First-principles data

Compound, System, Functional, Remark, Result
interstitial H near the interface of HfO2/SiO2 on Si(110), "1.8 Å into the amorphous SiO2 from interface 1, the upper (110) face of Si against SiO2, bonded to 1 O at charge +1, bonded to 1 Hf + 1 Si at charge -1, Fermi level at the VBM of Si, against H2 molecules", HISS, one site in one model; not checked against measurements, formation energy of the +1 charge state 0.00 eV
adsorbed Ti(CH2) on Si–Ti-terminated C54-TiSi2(131) (lattice constants ordered a < b < c), -, optB88-vdW//rev-vdW-DF2, the same calculation in rev-vdW-DF2 missed its lab check, "E_f [reference phases: Ti(s), CH4(g), H2(g)] 0.74 eV"
interstitial C near the nitrided SiO2/4H-SiC(11-20) interface, "0.9 Å into the 4H-SiC from interface 2, bonded to 1 C + 2 Si at charge +2, bonded to 4 Si at charge -2, Fermi level at the VBM of 4H-SiC, against graphite", HSE06 hybrid DFT, one site in one model; its depth differs with its charge; not checked against measurements, formation energy of the +2 charge state 4.00 eV
ScI on a ScSi(010) surface terminated by both Sc and Si atoms (indexed with c < a < b), -, RPBE//rev-vdW-DF2, the same calculation in rev-vdW-DF2 missed its lab check, "E_f [reference phases: Sc(s), HI(g), H2(g)] -1.40 eV"
Al/Ru-terminated RuAl(110) surface with adsorbed Ru(CH3NC(CH3)NCH2), -, rev-vdW-DF2, this method missed its lab check, "formation energy relative to Ru(s), CH4(g), NH3(g) and H2(g) 4.41 eV"
OH* on Rh(211) at an EtCp precoverage of 1.7 nm⁻², 1.78 nm² cell, RPBE//rev-vdW-DF2, the same calculation in rev-vdW-DF2 missed its lab check on clean surfaces, formation energy with H2O(g) and H2(g) as reference states -0.18 eV
HfH(cyclo[CCHCHCHCH])(NH) adsorbed on Hf/N-terminated HfN(100), -, r2SCAN+rVV10//rev-vdW-DF2, the same calculation in rev-vdW-DF2 missed its lab check, "formation energy relative to Hf(s), CH4(g), NH3(g) and H2(g) 2.15 eV"
interstitial O near the interface of SiO2 on the polar faces of Al0.25Ga0.75N, "0.5 Å into the amorphous SiO2 from interface 2, the N face, (000-1), of Al0.25Ga0.75N against SiO2, bonded to 1 Ga + 1 Si at charge +2, bonded to 1 Ga + 1 Si at charge -2, Fermi level at the VBM of Al0.25Ga0.75N, against O2 molecules", HISS, one site in one model; includes a wider rearrangement of the stack; the defect moves or rebonds away from this site; not converged with the cell's size; not checked against measurements, formation energy of the +2 charge state -1.87 eV
atomic H adsorbed on Ru(10-15) precovered with 2.2 tmm per nm², "1.35 nm² cell, tmm: trimethylenemethane", r2SCAN+rVV10//rev-vdW-DF2, the same calculation in rev-vdW-DF2 missed its lab check on clean surfaces; the layer rearranges into a lower form than its reference; the layer has a lower arrangement that the search missed; the search may have missed a lower arrangement of the layer, formation energy w.r.t. H2 gas -0.78 eV; weakening of adsorption relative to the clean surface (positive if weaker) -0.03 eV
acetylacetonate species Ir(C2H4)(acac) adsorbed on the (100) face of iridium, acac: acetylacetonate, rev-vdW-DF2, this method missed its lab check, "formation energy relative to Ir(s), CH4(g), H2O(g) and H2(g) 5.01 eV"
atomic O adsorbate on Si-terminated NbSi2(10-12) with a preadsorbed Si density of 13.7 per nm², 1.53 nm² cell, rev-vdW-DF2, this method missed its lab check on clean surfaces; the layer has a lower arrangement that the search missed, formation energy with H2O(g) and H2(g) as reference states -1.30 eV
adsorbed SiH3 on Si-terminated Mo3Si(110) carrying 4.4 pre-adsorbed Cl per nm², 1.35 nm² cell, r2SCAN+rVV10//rev-vdW-DF2, the same calculation in rev-vdW-DF2 missed its lab check on clean surfaces, formation energy with SiH4(g) and H2(g) as reference states -1.52 eV; weakening of adsorption relative to the clean surface (positive if weaker) -0.20 eV
Cu(CH3CH(CH3)NC(CH3)NC(CH3)CH3) adsorbed on Al/Cu-terminated θ-CuAl2(101), -, r2SCAN+rVV10//rev-vdW-DF2, the same calculation in rev-vdW-DF2 missed its lab check, "formation energy relative to Cu(s), CH4(g), NH3(g) and H2(g) 6.77 eV"
substitutional In on an Hf site near the amorphous HfO2/amorphous InGa3Zn2O8 interface, "5.7 Å into the amorphous HfO2 from interface 1, at a site bonded to 7 O, Fermi level at the VBM of amorphous InGa3Zn2O8, against tetragonal In and hcp Hf", HSE06 hybrid DFT, one site in one model; a hybrid's energy for a metal is a doubtful reference; not checked against measurements, formation energy of the +1 charge state 6.12 eV; formation energy of the 0 charge state 8.24 eV; formation energy of the -1 charge state 9.46 eV
SiCl2OC(CH3)(CHC(CH3)(O)) adsorbed on Co/Si-terminated CoSi2(110), -, optB88-vdW//rev-vdW-DF2, the same calculation in rev-vdW-DF2 missed its lab check, "formation energy with respect to gaseous CH4, H2O, SiH4, HCl and H2 0.73 eV"
"near-interface V_Ga, fully strained (pseudomorphic) Al0.5Ga0.5N on GaN(0001)", "1.6 Å into the GaN from interface 2, the N face, (000-1), of GaN against Al0.5Ga0.5N, at a site bonded to 4 N, Fermi level at the VBM of GaN, against α-Ga", r2SCAN meta-GGA, one site in one model; a broken-symmetry spin state; not checked against measurements, formation energy of the +1 charge state 7.47 eV
Mo(CH3C(CH2)(CH3)N)((CH3)3CN)(N(CH3)2)2 adsorbed on Si-terminated Mo5Si3(110), -, optB88-vdW//rev-vdW-DF2, the same calculation in rev-vdW-DF2 missed its lab check, "formation energy relative to Mo(s), CH4(g), NH3(g) and H2(g) 8.03 eV"
atomic H adsorbed on Mo(321) precovered with 6.3 I per nm², 1.11 nm² cell, rev-vdW-DF2, this method missed its lab check on clean surfaces, formation energy w.r.t. H2 gas -0.60 eV; weakening of adsorption relative to the clean surface (positive if weaker) 0.16 eV
"SiH3SiH2SiH2 on NiSi(111) (Ni/Si termination) precovered by 1,4-diisopropyl-1,4-diazabutadiene at 0.6 per nm²", "1.54 nm² cell, iPr-dad: 1,4-diisopropyl-1,4-diazabutadiene", RPBE//rev-vdW-DF2, the same calculation in rev-vdW-DF2 missed its lab check on clean surfaces, formation energy with SiH4(g) and H2(g) as reference states 0.03 eV
SiHCl on the Co/Si-terminated CoSi(100) surface at an initial Si adatom coverage of 13.7 nm⁻², 1.17 nm² cell, rev-vdW-DF2, this method missed its lab check on clean surfaces, formation energy w.r.t. SiH4(g) + HCl(g) + H2(g) -1.28 eV; weakening of adsorption relative to the clean surface (positive if weaker) 0.52 eV
NH adsorbed on Al/Ni-terminated NiAl(110) precovered with 7.5 Al(CH3) per nm², 0.94 nm² cell, optB88-vdW//rev-vdW-DF2, the same calculation in rev-vdW-DF2 missed its lab check on clean surfaces; an adsorbed state may be short-lived, formation energy with NH3(g) and H2(g) as reference states 0.24 eV; weakening of adsorption relative to the clean surface (positive if weaker) 0.66 eV
an O vacancy near the interface of Al2O3 on As-terminated In0.5Ga0.5As(001), "1.8 Å into the amorphous Al2O3 from interface 1, the upper As-terminated (001) face of In0.5Ga0.5As against Al2O3, at a site bonded to 4 Al, Fermi level at the VBM of In0.5Ga0.5As, against O2 molecules", HISS, one site in one model; not checked against measurements, formation energy of the 0 charge state 6.61 eV; formation energy of the -1 charge state 8.07 eV; formation energy of the -2 charge state 9.14 eV
CH3CO adsorbed at 15.3 Si nm⁻² precoverage on the Ni-terminated δ-Ni2Si(100) surface (axes b<a<c), 1.05 nm² cell, r2SCAN+rVV10//rev-vdW-DF2, the same calculation in rev-vdW-DF2 missed its lab check on clean surfaces; the surface itself rearranges, formation energy w.r.t. CH4(g) + H2O(g) + H2(g) 1.54 eV; weakening of adsorption relative to the clean surface (positive if weaker) -0.24 eV
O-site N in amorphous Ga-Zn mixed oxide ([Ga]:[Zn] = 2:1), "at an O site originally bonded to Ga at 1.94 Å, Zn at 1.97 Å, Zn at 1.98 Å, Ga at 2.13 Å, Fermi level at the conduction band minimum, against ½N2 and ½O2", HISS, "a learned potential made the glass; not checked against measurements, and a related check on crystals missed; one site in one model; includes a lasting rearrangement of the glass", energy required to form the defect in charge state +1 6.80 eV